When Nb1 S2 Se2 Sn1 (space group P-6m2) is calculated with HSE06+D3(BJ) (remark: without LO-TO splitting), the highest zone-center phonon frequency is 385 cm⁻¹.